DFT results

TiN(111), with a full layer of NH in the places of the next N, etch step *Ti + *NH2 + HF(g) → *Ti-F + NH3(g) (HF turning NH2 into NH3; once the site has reacted with 1 HF), 0.93 nm² cell by rev-vdW-DF2//r2SCAN+rVV10 (remark: not checked against measurements) -> adsorption energy before reaction (negative if bound) -0.47 eV, reaction energy (from the separated reactants to the separated products) 0.48 eV, reaction energy (from the separated reactants to the separated products, at the best site found) -1.31 eV, reaction energy (from the separated reactants to the adsorbed products, before desorption) -0.49 eV
hafnon (HfSiO4), vacant O site, charge -3, spin 1/2, about Cs symmetry, nucleus: Hf with 7 O at 2.09 to 2.38 Å and 1 Hf at 3.06 Å, 3.06 Å from the atom with the most spin by DD-PBE0 on HSE06 geometries (remark: the state is in doubt) -> net spin on the atom (in its Voronoi cell) 0.075 electrons
interstitial H in amorphous In-Ga-Zn oxide (In:Ga:Zn = 3:1:1), Fermi level at the conduction band minimum, against ½H2 by r²SCAN (remark: a learned potential made the glass; not checked against measurements) -> standard deviation over sites of the formation energy (charge +1) 0.21 eV, standard deviation over sites of the formation energy (charge -1, counting only the hydride at -1) 0.25 eV
bare Mo(110) slab, reaction [C6H17N2Si]* + Mo(NtBu)2(NMe2)2 → NMe2* + [C6H17N2Si]Mo(NtBu)2(NMe2)* (Mo(NtBu)2(NMe2)2 = bis(tert-butylimido)bis(dimethylamido)molybdenum) at a full inhibitor layer of bis(dimethylamino)dimethylsilane (bound by SiMe2(NMe2)2 → SiC6H17N2* + ½ H2; 2.0 per nm²), 1.54 nm² cell by optB88-vdW//r2SCAN+rVV10 (remark: not checked against measurements; a higher saddle may lie on the way; from a constrained structure, not a true saddle) -> transition-state energy (relative to the separated reactants) 2.51 eV, activation barrier (from the adsorbed state) 3.53 eV
amorphous Si3N4 with 4.3 NH2 and 4.3 NH per nm², trimethylamine adsorbed, 1.16 nm² cell by optB88-vdW//r2SCAN+rVV10 (remark: not checked against measurements; one patch of a glass that a learned potential made; the slab has a lower form) -> molecular adsorption energy (negative if bound) -0.65 eV
reaction AlH(acac)* → AlH* + acac* on Al-terminated θ-CuAl2(001), acac: acetylacetonate by harmonic transition-state theory on optB88-vdW//rev-vdW-DF2 (remark: the same calculation in rev-vdW-DF2 missed its lab check on barriers; the surface itself rearranges) -> log10 of the forward rate constant in s⁻¹ (200 °C) 4.0, log10 of the forward rate constant in s⁻¹ (300 °C) 5.6, log10 of the forward rate constant in s⁻¹ (400 °C) 6.8, log10 of the backward rate constant in s⁻¹ (300 °C, per site at unit coverages) 8.1
Al2Lu (space group Fd-3m, #227), Lu_Al–V_Al defect complex by RPBE (remark: the same calculation in r2SCAN missed its lab check on diffusion in compounds) -> effective formation energy (stoichiometric crystal at 300 °C) 2.62 eV
RuF4/RuAl(100) (Al-terminated) by optB88-vdW//rev-vdW-DF2 (remark: the same calculation in rev-vdW-DF2 missed its lab check) -> adsorption energy (negative if bound) -8.62 eV, formation energy (against Ru(s), HF(g) and H2(g)) -4.90 eV
InGaZnO4 in a low-density amorphous state at 5.53 g/cm³, O atom (bonded to 3 In and 1 Zn at 1.94 to 2.18 Å), defect-free, quenched sample 8 by HSE06 on r2SCAN geometries (remark: such values missed their lab check; a learned potential made the glass) -> quadrupole coupling C_Q of ¹⁷O -2.40 MHz
amorphous In-Ga mixed oxide with a molar In-to-Ga ratio of 1:1, In atom (bonded to 5 O; to 6 O without the defect; 3.97 Å from the defect) at an O vacancy (charge +2; the missing O was bonded to 1 In and 3 Ga; nearest metals In at 2.0 Å, Ga at 2.3 Å, Ga at 2.5 Å, Ga at 2.6 Å and Ga at 2.9 Å) by HSE06 on r2SCAN geometries (remark: such values missed their lab check, which had only other elements; a learned potential made the glass) -> quadrupole coupling C_Q of ¹¹⁵In 263 MHz
Al-doped monoclinic Hf0.5Zr0.5O2 (P21/c) with Al on 6.25% of cation sites and charge-compensating vacancies on 1.56% of O sites, clamped to the polar phase's (001) plane at +2% biaxial strain, in its own lowest orientation, one quasi-random Hf15Zr15Al2O63 cell by LDA (remark: not checked against measurements) -> mean static permittivity (at fixed strain) 18.0, static permittivity normal to the film (at fixed strain, with its long axis in the film's plane and its twofold axis in the film's plane) 20.3, mean optical permittivity 5.00, lowest principal static permittivity (at fixed strain) 15.3, middle principal static permittivity (at fixed strain) 18.2, highest principal static permittivity (at fixed strain) 20.4
the reaction C2H4* → CH2CH* + H* on Rh(111) precovered with 6.0 CH3C per nm², 1.01 nm² cell by RPBE//rev-vdW-DF2 (remark: the reactant is unbound in this method, so this means little) -> activation barrier from the adsorbed reactant 0.77 eV